According to RPBE on rescaled r2SCAN geometries, O at an interstitial site (O(i)) in Mo3Si in Pm-3n, cubic (another low-lying interstitial site, oxygen adjacent to 1 silicon and 3 molybdenum atoms, 1.25 Å from the nearest silicon position in the perfect crystal) (remark: not checked against measurements) has an energy relative to the most stable r2SCAN site (O with 1 Si and 3 Mo neighbors) excluding zero-point energy of 0.15 eV.